DFT results

## Ge-N scission by H3PO4 at an oxidized Ge nitride surface (aqueous, cluster model GeF3-NHGe(OH)3), plus 3 explicit H2O, etchant conc. 1 M, proceeding associatively
ωB97M-V/SMD//B3LYP-D4 results
remark: this method missed its lab check
electronic energy ΔE of transition state 4 (H transfer) with respect to the free reactants: -154.8 kJ/mol
ΔE_elec of adduct IM4 relative to the isolated reactants: -160.7 kJ/mol
electronic energy of the fifth transition state (Ge–N bond breaking) relative to the isolated reactants: -95.9 kJ/mol
E_el(product complex) − E_el(separated reactants): -137.1 kJ/mol